First-principles data

compound  symmetry  system  theory  effective mass of electrons [mₑ]
GaAlS3  Cc  +1.5% biaxial (001) strain at constant perpendicular cell length  DFT-PBE  0.40
MnZnO3  R32  -1.5% biaxial strain in the (0001) plane  DFT-PBEsol  3.06